Simulation summary

r²SCAN run on SnGe (space group P-3m1) finished: density = 5.475 g/cm³, mean distance to the nearest neighbour = 2.626 Å, lattice constant a = 4.312 Å, lattice constant c = 7.208 Å, mean distance from the Sn site to its 4 nearest neighbours = 2.727 Å
HISS run on KAlO2 (space group P63/mmc) finished: theoretical band gap = 7.37 eV
r²SCAN run on Au3Ag3Al2 (space group P-62m) finished: resistivity from phonons at 300 K (in the basal plane) = 12.65 μΩ cm, resistivity from phonons at 300 K (along c) = 9.538 μΩ cm, electron-phonon coupling constant λ = 0.349, electrons' mean free path at 300 K = 14.60 nm
r2SCAN+D4 run on In2GaBAs4 (space group Pmm2) finished: formation energy = -0.15 eV/atom
HSE run on ordered Cs0.5Rb0.5SrP (space group P4mm), on the lattice of CsRbSr2As2 finished: theoretical smallest direct gap = 1.715 eV
GGA-PBEsol run on ordered PbS0.75Se0.25 (space group P4/mmm) (remark: without LO-TO splitting) finished: highest zone-center phonon frequency = 202 cm-1
HSE run on ordered In0.25Ga0.75P0.75As0.25 (space group R3m), -1% biaxial strain in the (0001) plane finished: lowest optical phonon at the zone centre (negative if imaginary) = 47.41 cm⁻¹
SCAN run on ordered Zn0.4Cd0.6S0.2Se0.8 (space group Imm2), +1.5% biaxial strain in the (001) plane, other dimensions held finished: theoretical band gap = 1.15 eV